A C atom (in C4H9S; bonded to 2 H and 2 C; 2.5 Å above the adsorbate-free surface's top heavy atom) of reacted BuSH (split into C4H9S (on Zr) and H (on O)) on clean m-ZrO₂(1̄11) (areal coverage of 0.75 per square nanometer) was studied in r2SCAN ΔSCF on r2SCAN+rVV10 geometries (remark: not checked against measurements; other products may be lower), where its core-level C 1s binding-energy shift (relative to C bonded to 2 H and 2 C in gaseous BuSH, 1.52 and 1.53 Å from its heavy neighbours) equals -0.81 eV, its initial-state part of the C 1s shift (relative to C bonded to 2 H and 2 C in gaseous BuSH, 1.52 and 1.53 Å from its heavy neighbours) equals 0.50 eV and its final-state (screening) part of the C 1s shift (relative to C bonded to 2 H and 2 C in gaseous BuSH, 1.52 and 1.53 Å from its heavy neighbours) equals -1.31 eV.

An O atom (bonded to 1 In and 2 Ga at 1.84 to 2.11 Å) in amorphous multicomponent oxide with In, Ga and Zn cations in a mole ratio of 1:4:1 (melt-quench model no. 4, without defects) was studied in LAK on r2SCAN geometries (remark: such values missed their lab check; a learned potential made the glass), where its oxygen-17 quadrupolar coupling C_Q equals 5.81 MHz.

Within G0W0@ωB97X-D3(BJ)//ωB97X-D3(BJ), gaseous SbF2Cl (name: chlorodifluoroantimony) (remark: not checked against measurements) is found to have an EB of occupied level 8 (numbered from the HOMO, degenerate levels grouped) of 16.4 eV, an EB of occupied level 9 (numbered from the HOMO, degenerate levels grouped) of 19.6 eV, an EB of occupied level 10 (numbered from the HOMO, degenerate levels grouped) of 25.5 eV and an EB of occupied level 11 (numbered from the HOMO, degenerate levels grouped) of 36.3 eV.

N_O point defect close to the interface of amorphous HfO₂ on amorphous In₃GaZn₂O₈ (interface 1, depth 0.5 Å into a-HfO₂, CN(Hf) = 2, CN(In) = 1, CN(Zn) = 1) was studied in HSE06 (remark: one site in one model; this method missed its lab check), where its 14N isotropic hyperfine interaction at the main spin-bearing atom, charge state 0 equals 19.0 MHz.